Calculated properties

Q: What does GGA-PBEsol give for rhombohedral MgZnO$_{2}$ [R-3m]?
A: The mean atomic volume is 10 Å^3/atom.

Q: What does TM give for C11H24Cl6Tl2Te2 [P-1] (remark: doubtful: it includes the strain energy of another functional's geometry)?
A: The formation energy is -0.3 eV/atom.

Q: What does SCAN give for orthorhombic HgMgSeTe [Pmn2$_{1}$]?
A: The calculated smallest valence-to-conduction band gap at the same k-point is 0.642 eV.

Q: What does HSE06 give for trigonal MgMoF$_{6}$ [P-31c] (+1.6% biaxial strain parallel to (0001), zero out-of-plane strain)?
A: The calculated E$_{gap}$ is 2.2 eV.

Task: estimate the HSE06 result for C10H8I2N2Ni [C2/c] (on the lattice of C10H8I2N2Pt) (remark: doubtful).
Answer: effective mass of electrons 5.09 m0

Task: estimate the HSE06 result for W5TiNi2 [P-4m2].
Answer: N(E) within ~0.2 eV of E$_{F}$ 0.686 states/eV per atom

Q: What does GAM give for rhombohedral Hf$_{2}$Ti$_{2}$NbN$_{5}$ [R-3m]?
A: The calculated E$_{gap}$ is 0.0 eV.

Task: estimate the HSE06 result for hexagonal W$_{3}$Se$_{2}$Te$_{4}$ [P-6m2].
Answer: calculated smallest valence-to-conduction band gap at the same k-point 0.712 eV

Task: estimate the GFN1-xTB (tight binding) result for cubic TaPd$_{7}$ [Fm-3m].
Answer: isotropic aggregate V$_{P}$ 4.368 km s⁻¹, transverse wave speed c$_{T}$ in a polycrystalline solid 2.095 km s⁻¹ and θ$_{D}$ from elastic constants 283.1 K

Q: What does GGA-PBEsol give for tetragonal CdHgSe$_{2}$ [P4/mmm]?
A: The calculated E$_{gap}$ is 0.0 eV.

Q: What does GGA-PBEsol give for LaNiO6I [P312]?
A: The formation energy is -1.5 eV/atom.

Task: estimate the OFR2 result for cubic MnPt$_{2}$Ga [Fm-3m].
Answer: N(E) within ~0.2 eV of E$_{F}$ 0.478 states/eV per atom, avg. Fermi velocity v$_{F}$ 6.733 10⁵ m/s, spin polarization near the Fermi level -15.73 % and largest local magnetic moment (spin contribution) 3.836 Bohr magnetons

Q: What does GGA-PBEsol give for orthorhombic Ti$_{2}$TaIr [Ama2]?
A: The formation energy is -0.6 eV/atom.

Q: What does GGA-PBEsol give for ZrPd5Ga [P4/mmm]?
A: The mean atomic volume is 16 Å^3/atom.

Task: estimate the PBEsol+DMFT result for monoclinic TaVSe$_{4}$ [P2/m].
Answer: largest long-lived d-shell local moment in the paramagnetic state 1.241 Bohr magnetons, max. d-shell μ$_{inst}$ 2.144 Bohr magnetons and quasiparticle mass renormalization 2.084

Task: estimate the r2SCAN+rVV10 result for trigonal ZrSn$_{3}$S$_{7}$Te [P3m1].
Answer: mean atomic volume 24 Å^3/atom